First-principles data

SevenNet-0 (machine-learned potential) gives cubic MnCoPtAl (space group F-43m) a bulk elastic modulus of 182 GPa.
PET-OMat-S (machine-learned potential) predicts that Ba4Sr3CaBi4 (space group I-42m) has a bulk elastic modulus of 21 GPa.
GGA-PBEsol predicts that tetragonal MoCuAl4 (space group P4/mmm) has a bulk elastic modulus of 107 GPa.
GGA-PBEsol predicts that Pt8Sn (space group I4/mmm) has a bulk elastic modulus of 262 GPa.
GGA-PBEsol gives orthorhombic K2PtI2Br2 (space group Cmmm) a bulk elastic modulus of 11 GPa.
GGA-PBEsol gives hexagonal La12PdAuIn4 (space group P-62m) a bulk elastic modulus of 43 GPa.
PET-OMat-S (machine-learned potential) predicts that FeCo3Pt (space group P21/m) has a bulk elastic modulus of 177 GPa.
GGA-PBEsol predicts that SnPbGe4Si10 (space group Amm2) has a bulk elastic modulus of 77 GPa.
EAM (force field) gives monoclinic Co2Pt4Ni3 (space group C2/m) a bulk elastic modulus of 200 GPa.
GGA-PBEsol gives tetragonal ordered Nb2W2.5Mo0.5 (space group P4/mmm) a bulk elastic modulus of 261 GPa.
GGA-PBEsol gives triclinic Gd3CuO6 (space group P-1) a bulk elastic modulus of 135 GPa.
HSE predicts that monoclinic AgSeF5 (space group Cc) has a bulk elastic modulus of 7 GPa.